Task: estimate the HSE06 (partly with r²SCAN force constants) + T-matrix and Boltzmann transport result for the point defect As_Si in beta-Si3N4 (defect charge -3, off-center As resembling an interstitial next to a vacancy, scattering by free carriers excluded, 1e20 defects per cm³) (remark: the same calculation in r2SCAN missed its lab check on dopants that give free carriers; this method makes the pure crystal's conductivity far too high).
Answer: mean phonon-defect scattering rate from the mass change alone (2 THz) 0.41 ns⁻¹, mean phonon-defect scattering rate from the mass change alone (3 THz) 3.3 ns⁻¹, mean phonon-defect scattering rate from the mass change alone (4 THz) 10 ns⁻¹, mean phonon-defect scattering rate from the mass change alone (6 THz) 94 ns⁻¹, mean phonon-defect scattering rate from the mass change alone (8 THz) 78 ns⁻¹ and mean phonon-defect scattering rate from the mass change alone (12 THz) 52 ns⁻¹

Q: What does r²SCAN + T-matrix and Boltzmann transport give for the point defect Mo_In in cubic In2O3 (In site with C2 point symmetry, q = +2, N_unpaired = 1, no scattering by free carriers, 1×10²⁰ defects per cm³) (remark: this method missed its lab check on dopants that give free carriers; leaves out scattering by the defect's spin or reorientation)?
A: The mean phonon-defect scattering rate from the mass change alone (0.5 THz) is 0.00042 ns⁻¹, the mean phonon-defect scattering rate from the mass change alone (1 THz) is 0.0067 ns⁻¹, the mean phonon-defect scattering rate from the mass change alone (1.5 THz) is 0.036 ns⁻¹, the mean phonon-defect scattering rate from the mass change alone (2 THz) is 0.12 ns⁻¹, the mean phonon-defect scattering rate from the mass change alone (3 THz) is 0.86 ns⁻¹ and the mean phonon-defect scattering rate from the mass change alone (4 THz) is 3.3 ns⁻¹.

Task: estimate the r²SCAN + T-matrix and Boltzmann transport result for the point defect Cu_Ga in zinc-blende GaSb (q = -2, defect density 1×10²⁰ cm⁻³, without phonon-carrier scattering) (remark: this method missed its lab check on dopants that give free carriers).
Answer: mean phonon-defect scattering rate from the mass change alone (0.5 THz) 0.00015 ns⁻¹, mean phonon-defect scattering rate from the mass change alone (1 THz) 0.0035 ns⁻¹, mean phonon-defect scattering rate from the mass change alone (1.5 THz) 0.058 ns⁻¹, mean phonon-defect scattering rate from the mass change alone (2 THz) 0.19 ns⁻¹ and mean phonon-defect scattering rate from the mass change alone (3 THz) 0.021 ns⁻¹

Task: estimate the HSE06 (partly with r²SCAN force constants) + T-matrix and Boltzmann transport result for the point defect K_C in 4H-SiC (P63mc, no. 186) (4H phase, 1×10²⁰ defects/cm³ on C h sites, +1 charge state, spin moment 2 μ_B each, excluding scattering by free carriers) (remark: the same calculation in r2SCAN missed its lab check on dopants that give free carriers; leaves out scattering by the defect's spin or reorientation; from a small supercell, whose images affect the defect strongly).
Answer: mean phonon-defect scattering rate from the mass change alone (2 THz) 0.070 ns⁻¹, mean phonon-defect scattering rate from the mass change alone (3 THz) 0.39 ns⁻¹, mean phonon-defect scattering rate from the mass change alone (4 THz) 1.4 ns⁻¹, mean phonon-defect scattering rate from the mass change alone (6 THz) 12 ns⁻¹, mean phonon-defect scattering rate from the mass change alone (8 THz) 65 ns⁻¹ and mean phonon-defect scattering rate from the mass change alone (12 THz) 28 ns⁻¹

Task: estimate the r²SCAN + T-matrix and Boltzmann transport result for the point defect Ga_Sn in rutile SnO2 (P42/mnm, no. 136) (q = +1, defect density 1×10²⁰ cm⁻³, without phonon-carrier scattering) (remark: this method missed its lab check on dopants that give free carriers).
Answer: mean phonon-defect scattering rate from the mass change alone (1.5 THz) 0.13 ns⁻¹, mean phonon-defect scattering rate from the mass change alone (2 THz) 0.46 ns⁻¹, mean phonon-defect scattering rate from the mass change alone (3 THz) 3.2 ns⁻¹, mean phonon-defect scattering rate from the mass change alone (4 THz) 17 ns⁻¹, mean phonon-defect scattering rate from the mass change alone (6 THz) 30 ns⁻¹ and mean phonon-defect scattering rate from the mass change alone (8 THz) 24 ns⁻¹